Computed values

C3GeSn4 (P-43m, #215) by PBE => unit cell dimension a 5.373 Å